Simulation summary

HSE06 gives the (010) surface of orthorhombic RhNi3Si2 [Pmc21, #26] (20.7 Å thick film) (remark: doubtful) an electron work function of 4.63 eV.